Calculated properties

Calculations on Tc_Al in wurtzite aluminium nitride (net spin 4 μB at charge 0 and 5 μB at charge -1, in a metastable form at charge 0) with r2SCAN + one-dimensional multiphonon theory with HSE06 coupling (remark: such values missed their lab check badly, and real capture can be far faster) yield a direct multiphonon capture cross-section at 300 K (electron capture at charge 0) of 4.5e-18 cm².